First-principles data

With r²SCAN, we obtain for La2CoAuC (P4/mmm, no. 123) a magnitude of m_s(Co) with SOC of 1.15 Bohr magnetons.
With r²SCAN, we obtain for VFePt3 (C2/c, no. 15) a magnitude of m_s(V) with SOC of 1.33 Bohr magnetons, a magnitude of m_s(Fe) with SOC of 3.28 Bohr magnetons, a magnitude of m_s(Pt) with SOC of 0.20 Bohr magnetons and a total spin magnetic moment with spin-orbit coupling of 2.28 μB per formula unit.
Calculations on MnRhSnO6 (P42nm, no. 102) with r2SCAN+U yield a magnitude of m_s(Mn) with SOC of 2.65 Bohr magnetons, a magnitude of m_s(Rh) with SOC of 0.50 Bohr magnetons and a total spin magnetic moment with spin-orbit coupling of 2.01 μB per formula unit.
Calculations on FeNiIr4Ga2 (P4/mmm, no. 123) with r²SCAN yield a magnitude of m_s(Fe) with SOC of 3.41 Bohr magnetons, a magnitude of m_s(Ni) with SOC of 1.08 Bohr magnetons, a magnitude of m_s(Ir) with SOC of 0.50 Bohr magnetons and a total spin magnetic moment with spin-orbit coupling of 6.46 μB per formula unit.
Calculations on Cs3Y2NpTe6 (C2/m, no. 12) with r2SCAN+rVV10 yield a magnitude of m_s(Np) with SOC of 3.71 Bohr magnetons.
With r²SCAN, we obtain for Na3Mg2OsO6 (C2/m, no. 12) a magnitude of m_s(Os) with SOC of 1.39 Bohr magnetons.
With r²SCAN, we obtain for Ac2TcO6 (P21/c) a magnitude of m_s(Tc) with SOC of 0.51 Bohr magnetons and a total spin magnetic moment with spin-orbit coupling of 1.00 μB per formula unit.
Calculations on CrNiIr2 (Pmmm, no. 47) with r²SCAN yield a magnitude of m_s(Cr) with SOC of 2.13 Bohr magnetons, a magnitude of m_s(Ir) with SOC of 0.16 Bohr magnetons and a total spin magnetic moment with spin-orbit coupling of 0.80 μB per formula unit.
Calculations on FrRb2HgF6 (P21/c, no. 14) with r²SCAN yield a magnitude of m_s(Hg) with SOC of 0.33 Bohr magnetons.
Calculations on RaGdCl5 (C2/c) with r2SCAN+rVV10 yield a magnitude of m_s(Gd) with SOC of 6.93 Bohr magnetons and a total spin magnetic moment with spin-orbit coupling of 6.97 μB per formula unit.
With r²SCAN, we obtain for ZrMnSb2 (C2/m) a magnitude of m_s(Zr) with SOC of 0.19 Bohr magnetons and a magnitude of m_s(Mn) with SOC of 3.84 Bohr magnetons.
With r2SCAN+rVV10, we obtain for Rb3La3PuS8 (R-3m, no. 166) a magnitude of m_s(Pu) with SOC of 3.80 Bohr magnetons and a total spin magnetic moment with spin-orbit coupling of 3.85 μB per formula unit.
With r²SCAN, we obtain for Cs3SrNp2O9 (P-3m1, no. 164) a magnitude of m_s(Np) with SOC of 0.47 Bohr magnetons.
Calculations on LiMn2I6 (P-31m, no. 162) with r2SCAN+U+rVV10 yield a magnitude of m_s(Mn) with SOC of 4.52 Bohr magnetons and a total spin magnetic moment with spin-orbit coupling of 9.16 μB per formula unit.
With r²SCAN, we obtain for Y6MnSn2 (P-62m, no. 189) a magnitude of m_s(Y) with SOC of 0.29 Bohr magnetons, a magnitude of m_s(Mn) with SOC of 4.01 Bohr magnetons and a total spin magnetic moment with spin-orbit coupling of 0.08 μB per formula unit.
Calculations on Hf3TaMn8 (P1) with r²SCAN yield a magnitude of m_s(Ta) with SOC of 0.17 Bohr magnetons and a magnitude of m_s(Mn) with SOC of 3.02 Bohr magnetons.
Calculations on LiUI4 (C2/m) with r2SCAN+rVV10 yield a magnitude of m_s(U) with SOC of 2.70 Bohr magnetons.
Calculations on K2NaPuO5 (Immm, no. 71) with r2SCAN+U yield a magnitude of m_s(Pu) with SOC of 1.06 Bohr magnetons.
Calculations on YCoOs (Imma, no. 74) with r²SCAN yield a magnitude of m_s(Co) with SOC of 1.64 Bohr magnetons.
With r2SCAN+U, we obtain for LiMoSb2O8 (Cmmm, no. 65) a magnitude of m_s(Mo) with SOC of 0.52 Bohr magnetons.
With r2SCAN+U, we obtain for TaV(PO4)3 (R3c, no. 161) a magnitude of m_s(V) with SOC of 0.82 Bohr magnetons and a total spin magnetic moment with spin-orbit coupling of 1.00 μB per formula unit.
With r²SCAN, we obtain for MnGaPa2O8 (C2/m) a magnitude of m_s(Mn) with SOC of 3.22 Bohr magnetons.
Calculations on LiAg2IrF8 (P2/m, no. 10) with r2SCAN+rVV10 yield a magnitude of m_s(Ag) with SOC of 0.27 Bohr magnetons.
With r²SCAN, we obtain for K2PaF6 (P42/mnm) a magnitude of m_s(Pa) with SOC of 0.74 Bohr magnetons and a total spin magnetic moment with spin-orbit coupling of 0.95 μB per formula unit.